Calculated properties

HSE06-D3(BJ)//r²SCAN+rVV10 predicts that an inhibitor layer of hexamethyldisilazane (bound by SiMe3(NHSiMe3) + H* → SiC3H9* + SiC3H11N) on amorphous SiO2 with 4.1 OH per nm² (1.45 nm² cell) (remark: r2SCAN+rVV10 missed its lab check on layers' densities and losses; one patch of a glass that a learned potential made; the slab has a lower form) has a saturation coverage (until sites run out or further molecules gain over 0.5 eV less than the first) of 2.8 molecules per nm².

rev-vdW-DF2//r²SCAN+rVV10 predicts that an inhibitor layer of butanethiol (bound by BuSH → C4H9S* + ½ H2) on bare Cu(110) (1.08 nm² cell) (remark: r2SCAN+rVV10 missed its lab check on layers' densities and losses) has a saturation coverage (until sites run out or further molecules gain over 1.4 eV less than the first) of 5.6 molecules per nm².